{"compound": "amorphous In-Ga-Zn-O (In:Ga:Zn = 2:1:1)", "system": "In atom (bonded to 5 O; 2.51 Å from the defect) at interstitial H (charge -1; as a hydroxyl; nearest metals In at 2.5 Å, In at 2.7 Å, Zn at 2.8 Å, Zn at 2.8 Å and In at 2.9 Å)", "method": "r2SCAN", "remark": "such values missed their lab check, which had only other elements; a learned potential made the glass; the structure isn't a minimum in HSE06; metals trap two of the electrons, and in HSE06 such forms are almost never as stable as charge +1; includes a lasting rearrangement of the glass", "¹¹⁵In nuclear quadrupole coupling constant (C_Q) [MHz]": -203, "electric field gradient asymmetry parameter": 0.48}